## K2RhNp3O12 (space group P1)
r2SCAN+U results
Np 5f electron count per atom (filled states): 3.6
barycentre of the filled part of the Np 5f band referenced to the valence band edge Ev: -2.05 eV
O 2p electron count per atom (filled states): 4.5
barycentre of the filled part of the O 2p band referenced to the valence band edge Ev: -2.96 eV

## C8H14CoO12 (space group P-1)
r2SCAN+U+rVV10 results
Co 3d electron count per atom (filled states): 7.2
barycentre of the filled part of the Co 3d band referenced to the valence band edge Ev: -2.07 eV
H 1s electron count per atom (filled states): 0.5
barycentre of the filled part of the H 1s band referenced to the valence band edge Ev: -7.14 eV
C 2p electron count per atom (filled states): 2.4
barycentre of the filled part of the C 2p band referenced to the valence band edge Ev: -5.78 eV

## Mg5Rh6Bi (space group Cmmm)
r2SCAN meta-GGA results
Rh 4d electron count per atom (filled states): 8.8
Rh 4d-band center vs. EF (occupied states): -2.00 eV
Bi 6s electron count per atom (filled states): 1.6
Bi 6s-band center vs. EF (occupied states): -12.10 eV
Bi 6p electron count per atom (filled states): 3.4
Bi 6p-band center vs. EF (occupied states): -4.51 eV

## CeV2Al20 (space group Fd-3m)
r2SCAN meta-GGA results
Al 3p electron count per atom (filled states): 2.1
Al 3p-band center vs. EF (occupied states): -4.29 eV

## BaCu9Sn4 (space group I4/mcm)
r2SCAN meta-GGA results
Ba 5p electron count per atom (filled states): 6.0
Ba 5p-band center vs. EF (occupied states): -13.53 eV
Cu 3d electron count per atom (filled states): 9.8
Cu 3d-band center vs. EF (occupied states): -3.24 eV
Sn 5s electron count per atom (filled states): 1.5
Sn 5s-band center vs. EF (occupied states): -7.90 eV

## Al(TeO3)F (space group P21/c)
r2SCAN meta-GGA results
Al 3p electron count per atom (filled states): 0.6
barycentre of the filled part of the Al 3p band referenced to the valence band edge Ev: -4.70 eV
Te 5s electron count per atom (filled states): 1.4
barycentre of the filled part of the Te 5s band referenced to the valence band edge Ev: -7.80 eV
Te 5p electron count per atom (filled states): 1.8
barycentre of the filled part of the Te 5p band referenced to the valence band edge Ev: -4.22 eV

## C13H14AgBF4N2S2 (space group P-1)
r2SCAN+rVV10 results
F 2p electron count per atom (filled states): 5.6
barycentre of the filled part of the F 2p band referenced to the valence band edge Ev: -4.41 eV

## Cs2RaP2O6 (space group R-3m)
r2SCAN meta-GGA results
Cs 5p electron count per atom (filled states): 6.0
barycentre of the filled part of the Cs 5p band referenced to the valence band edge Ev: -7.21 eV
P 3p electron count per atom (filled states): 1.5
barycentre of the filled part of the P 3p band referenced to the valence band edge Ev: -5.02 eV
O 2p electron count per atom (filled states): 5.2
barycentre of the filled part of the O 2p band referenced to the valence band edge Ev: -2.64 eV